cubic CoCr2O4(100) on top of cubic MgAl2O4(100) | r2SCAN+rVV10 | shortest distance across the interface: 1.89 Å
hexagonal NbN(10-11) on top of trigonal GeO2(10-10) | r2SCAN+rVV10 | shortest distance across the interface: 2.08 Å | interfacial dipole shift: -1.44 eV
tetragonal Hf2Si(101) on top of orthorhombic MgGeN2(100) | r2SCAN+rVV10 | shortest distance across the interface: 1.91 Å | interfacial dipole shift: -0.39 eV
rhombohedral Bi(0001) on top of rhombohedral Bi2Se3(0001) | r2SCAN+rVV10 | shortest distance across the interface: 3.16 Å | interfacial dipole shift: -0.41 eV